Q: What does r²SCAN give for Ti2CrB2 (P4/mbm)?
A: The logarithmic volume derivative of the magnetic moment is 2.92 and the bulk modulus is 207 GPa.

Task: estimate the r²SCAN result for MgSc3O (Pm, monoclinic).
Answer: logarithmic volume derivative of the magnetic moment 4.26 and bulk modulus 62.2 GPa

Task: estimate the r²SCAN result for Zn4ZrY3 (P4/mmm, tetragonal).
Answer: logarithmic volume derivative of the magnetic moment 2.01 and bulk modulus 73.5 GPa

Q: What does r2SCAN+rVV10 give for PdSr3Ba (Cmc21, orthorhombic)?
A: The logarithmic volume derivative of the magnetic moment is -0.52 and the bulk modulus is 14.8 GPa.